{"compound": "tetragonal WSi2(101)/rhombohedral Bi2Se3(0001)", "method": "r2SCAN+rVV10", "shortest interatomic distance across the interface [Å]": 2.27, "interface dipole (ID) [eV]": 0.19}
{"compound": "ZrMo2 on c-BN(110)", "method": "r2SCAN with HSE06 band edges", "remark": "this method failed its lab check", "Schottky barrier height for electrons [eV]": 3.11, "Schottky barrier height for holes [eV]": 2.68}
{"compound": "C49-TiSi2(010)/Si(001):As_Si, interface site", "system": "1.69×10¹⁴ per cm²", "method": "r2SCAN", "remark": "the contact is strongly strained; an idealized interface; this method failed its lab check", "E(Si site, interior of Si) − E(main interface site) [eV]": 1.45, "substitutional dopant energy in the sixth silicon atomic layer from the interface, referenced to the primary interface site [eV]": 1.31, "relative energy (Si site in the 3rd Si atomic layer vs. main interface site) [eV]": 1.03, "ΔE vs. main interface site (Si site, atomic layer 1 of Si) [eV]": 0.59, "dopant energy at an Si lattice site in layer 1 of C49-TiSi2, with the main interface site as zero [eV]": 0.00, "E_bulk − E_interface for a substitutional dopant on the Si site of C49-TiSi2, with E_interface taken at the main interface site [eV]": 1.40}
{"compound": "hexagonal Cr2AlC(10-10)/rhombohedral SrCN2(11-20)", "method": "r2SCAN+rVV10", "shortest interatomic distance across the interface [Å]": 2.04, "interface dipole (ID) [eV]": 1.36}
{"compound": "MgEr on InAlP2(001)", "method": "r2SCAN with HSE06 band edges", "remark": "this method failed its lab check; 4f levels left out", "Schottky barrier height for electrons [eV]": 0.82, "Schottky barrier height for holes [eV]": 1.41}
{"compound": "largely disordered Pb3Pt/a-ZrO2 gate stack, interfacial oxygen 7 nm⁻²", "method": "r2SCAN", "remark": "a learned potential made the glass; this method failed its lab check", "effective work function (EWF) [eV]": 4.892}
{"compound": "YAs on β-Ga2O3(100)", "method": "r2SCAN", "energy per unit interface area [J m-2]": -2.76}
{"compound": "InAs/GaAs0.875Sb0.125, coherently strained to (110)-oriented InP", "method": "HSE06 + SOC", "band offset CBM(GaAs0.875Sb0.125) − CBM(InAs) [eV]": 0.092, "band offset VBM(InAs) − VBM(GaAs0.875Sb0.125) [eV]": -0.032, "calculated bandgap of InAs [eV]": 0.375, "calculated bandgap of GaAs0.875Sb0.125 [eV]": 0.435}
{"compound": "largely disordered Al3Ta/a-HfO2 gate stack, interfacial oxygen 7 nm⁻²", "method": "r2SCAN with HSE06 band edges", "remark": "a learned potential made the glass; doubtful", "Schottky barrier height for holes [eV]": 4.484}
{"compound": "crystalline Mo/a-ZrO2 gate stack, interfacial oxygen 4.5 nm⁻²", "method": "r2SCAN with HSE06 band edges", "remark": "a learned potential made the glass; doubtful", "Schottky barrier height for holes [eV]": 3.662}
{"compound": "cubic C(110)/orthorhombic Rh2S3(010)", "method": "r2SCAN+rVV10", "shortest interatomic distance across the interface [Å]": 1.78}
{"compound": "Ni5Ga3 on InP(110)", "method": "r2SCAN with HSE06 band edges", "remark": "this method failed its lab check", "Schottky barrier height for electrons [eV]": 0.34, "Schottky barrier height for holes [eV]": 0.99}
{"compound": "rhombohedral Ni3Se2(10-11)/orthorhombic Sb2S3(100)", "method": "r2SCAN+rVV10", "shortest interatomic distance across the interface [Å]": 2.25, "interface dipole (ID) [eV]": 0.15}
{"compound": "Ge/Zn0.75Mg0.25Se on Ge(110)", "method": "HSE06 + SOC", "remark": "this method failed a lab check: barrier for electrons", "band offset CBM(Zn0.75Mg0.25Se) − CBM(Ge) [eV]": 0.119}
{"compound": "cubic YH2(111)/rhombohedral MgCN2(01-12)", "method": "r2SCAN+rVV10", "remark": "this method failed a lab check: work of separation", "work of separation per unit area [J m-2]": 0.76}
{"compound": "Mo3Ge on 3C-SiC(001)", "method": "r2SCAN with HSE06 band edges", "remark": "this method failed its lab check", "Schottky barrier height for electrons [eV]": 0.42, "Schottky barrier height for holes [eV]": 1.80}
{"compound": "Nb on CdSe(000-1)", "method": "r2SCAN", "energy per unit interface area [J m-2]": 0.06}
{"compound": "Pt(111)/TaN-terminated TaN(10−11) (tungsten carbide type)", "method": "r2SCAN+rVV10", "film–substrate separation [Å]": 2.17}
{"compound": "Pd(001)/rutile-structured RuO2(110)", "method": "r2SCAN+rVV10", "interface separation energy [J m-2]": 1.99, "work of adhesion (limited to the metal's work of cohesion) [J m-2]": 1.99, "wetting angle [deg]": 93, "film–substrate separation [Å]": 1.51}
{"compound": "In0.9375Ga0.0625P/Zn0.4375Cd0.5625Se, coherently strained to (110)-oriented InP", "method": "HSE06 + SOC", "remark": "this method failed a lab check: barrier for electrons", "band offset CBM(Zn0.4375Cd0.5625Se) − CBM(In0.9375Ga0.0625P) [eV]": -0.085}
{"compound": "IrSn2 on Si(110)", "method": "r2SCAN with HSE06 band edges", "remark": "this method failed its lab check", "Schottky barrier height for electrons [eV]": 0.63, "Schottky barrier height for holes [eV]": 0.49}
{"compound": "CsCl-type TlCl(110)/α-SrTa2O6(100)", "method": "r2SCAN+rVV10", "work of separation per unit area [J m-2]": 0.91, "shortest interatomic distance across the interface [Å]": 2.50, "interface dipole (ID) [eV]": -0.28}
{"compound": "In0.375Ga0.625As0.625P0.375/GaAs0.9375P0.0625, coherently strained to (001)-oriented GaAs0.9375P0.0625", "method": "HSE06 + SOC", "band offset CBM(GaAs0.9375P0.0625) − CBM(In0.375Ga0.625As0.625P0.375) [eV]": 0.153, "band offset VBM(In0.375Ga0.625As0.625P0.375) − VBM(GaAs0.9375P0.0625) [eV]": -0.025, "calculated bandgap of In0.375Ga0.625As0.625P0.375 [eV]": 1.256, "calculated bandgap of GaAs0.9375P0.0625 [eV]": 1.385}
{"compound": "ScSi on Si(001), with interfacial Pd", "method": "r2SCAN with HSE06 band edges", "remark": "this method failed its lab check", "Schottky barrier height for electrons [eV]": 0.50, "Schottky barrier height for holes [eV]": 0.62}